We ran DFT (PBEsol) on the band of the bend of OH bonded to Si (the higher in wavenumber of 2 such; one mode per cell) at the reacting site before the step O-H* + SiMe3Cl → O-SiMe3* + HCl on SiO2 (amorphous, surface OH: 4.1 nm⁻²) (in-plane cell area of 1.5 nm²) (remark: such values missed their lab check in r2SCAN+rVV10; one small patch, and a learned potential made the glass) and found that its harmonic wavenumber is 1120 cm-1.